monoclinic Cu₂Au₈Ga [C2/m]
functional: DFT (r2SCAN)
D(E_F) with spin-orbit interaction: 0.27 per eV per atom

tetragonal In₈Bi [I4/mmm]
functional: DFT (r2SCAN)
D(E_F) with spin-orbit interaction: 0.43 per eV per atom

monoclinic AgAu₂Zn₄ [P2₁/m]
functional: DFT (r2SCAN)
D(E_F) with spin-orbit interaction: 0.22 per eV per atom

orthorhombic FeRhIr₃B₃ [Pmmm]
functional: DFT (r2SCAN)
D(E_F) with spin-orbit interaction: 0.35 per eV per atom
E_coh (SOC): 6.21 eV per atom

CaLaAuGa [F-43m]
functional: DFT (r2SCAN)
D(E_F) with spin-orbit interaction: 0.68 per eV per atom

orthorhombic Y₇Te₂ [Pnma]
functional: r²SCAN+rVV10
D(E_F) with spin-orbit interaction: 0.56 per eV per atom

CaHfZn2 [P4/mmm]
functional: DFT (r2SCAN)
D(E_F) with spin-orbit interaction: 0.38 per eV per atom
E_coh (SOC): 2.96 eV per atom

tetragonal YPtAl₃ [I4mm]
functional: DFT (r2SCAN)
D(E_F) with spin-orbit interaction: 0.40 per eV per atom
E_coh (SOC): 4.88 eV per atom

Pt2AuTe3 [P-3m1]
functional: DFT (r2SCAN)
D(E_F) with spin-orbit interaction: 0.38 per eV per atom

triclinic Ta₄Nb₂W₅ [P1̄]
functional: DFT (r2SCAN)
D(E_F) with spin-orbit interaction: 0.83 per eV per atom
E_coh (SOC): 7.38 eV per atom

TaVRu2 [P4/mmm]
functional: DFT (r2SCAN)
D(E_F) with spin-orbit interaction: 0.87 per eV per atom
E_coh (SOC): 6.42 eV per atom

tetragonal ZnIn₁₂Bi₃ [P4/mmm]
functional: DFT (r2SCAN)
D(E_F) with spin-orbit interaction: 0.45 per eV per atom

orthorhombic LaY₂Ir₂PtZn₃ [Amm2]
functional: DFT (r2SCAN)
D(E_F) with spin-orbit interaction: 0.49 per eV per atom
E_coh (SOC): 4.60 eV per atom

tetragonal NiPdCuAu [I4̄m2]
functional: DFT (r2SCAN)
D(E_F) with spin-orbit interaction: 0.63 per eV per atom

orthorhombic Ta₄W₃Rh [Pmmm]
functional: DFT (r2SCAN)
D(E_F) with spin-orbit interaction: 0.53 per eV per atom
E_coh (SOC): 7.48 eV per atom

Sn2Sb [I4/mmm]
functional: r²SCAN+rVV10
D(E_F) with spin-orbit interaction: 0.47 per eV per atom

tetragonal HfZrCu₂Si₄ [P4mm]
functional: DFT (r2SCAN)
D(E_F) with spin-orbit interaction: 0.35 per eV per atom
E_coh (SOC): 5.26 eV per atom

orthorhombic BaAuGe₂ [Cmcm]
functional: DFT (r2SCAN)
D(E_F) with spin-orbit interaction: 0.26 per eV per atom

orthorhombic Sr₂MnSbSe₅ [Cmc2₁]
functional: r²SCAN+rVV10
D(E_F) with spin-orbit interaction: 0.36 per eV per atom

TiTa5C3 [C2/m]
functional: DFT (r2SCAN)
D(E_F) with spin-orbit interaction: 0.42 per eV per atom
E_coh (SOC): 7.83 eV per atom

ScZrPtGa [Amm2]
functional: DFT (r2SCAN)
D(E_F) with spin-orbit interaction: 0.66 per eV per atom

tetragonal Mg₅AgAu₄ [P4/mmm]
functional: DFT (r2SCAN)
D(E_F) with spin-orbit interaction: 0.28 per eV per atom

hexagonal NiAuS₂ [P6₃/mmc]
functional: DFT (r2SCAN)
D(E_F) with spin-orbit interaction: 0.39 per eV per atom

monoclinic La₂ThPaN₄ [P2/m]
functional: DFT (r2SCAN)
D(E_F) with spin-orbit interaction: 0.40 per eV per atom